DFT results

SrBi2Se4 (strontium bismuth selenide) (space group R-3m), at T = 600 K by r²SCAN+rVV10 -> 50% quantile of the κ_L-weighted phonon frequency distribution 33 1/cm, 90% quantile of the κ_L-weighted phonon frequency distribution 105 1/cm